formula	symmetry	case	theory	remark	conduction-band effective mass [m0]
Mg1 O8 P4	P-1	-	WC	doubtful	7.97
Li2 Mn1 Si1 Te4	I-42m	-	TASK	-	0.85
K2 Nb1 S4 V1	P-6m2	-	LDA	doubtful: the gap is so narrow that the bands may be inverted	0.86
Br1 Cs1 F2	R-3m	-	r2SCAN	-	1.27
In1 S1 Sb1 Se2	P3m1	-	r2SCAN+rVV10	-	0.17
As1 F5 Fr2 O1	I4mm	ε_[110] = -0.8%, uniaxial	r2SCAN	-	0.66
LiBGeS4	C2	-	PBEsol	doubtful	1.26
Cu1 S2 Y1	P-4m2	-	MGGAC	-	0.35
InCu7O4	C2/m	-	AM05	-	0.19
Al1 Li1 O2	P63/mmc	P = 4 GPa	MS-B86bl	-	0.49
Ba1 Br1 La1 O2	I4mm	-	r2SCAN	-	0.54
monoclinic benzene (C6H6)	-	P = 4 GPa	LDA	-	0.89
C6H6IP	P21/m	-	rVV10	-	1.21
chalcopyrite MgGeAs2	-	-	r2SCAN	-	0.10
Ba1 Cd1 Se4 Ti1	P21/m	+2% (100) biaxial strain	PBEsol	doubtful	1.36
O3 Se1	Cmcm	P = 4 GPa	OFR2	-	0.56